First-principles data

a-InGaZnO4 obtained at a quenching rate of 270 K ps⁻¹, In atom (bonded to 6 O at 2.10 to 2.45 Å), quenched, defect-free, sample ID 6; LAK on r2SCAN geometries (remark: such values missed their lab check, which had only other elements; a learned potential made the glass); ¹¹⁵In NQCC (C_Q): -238 MHz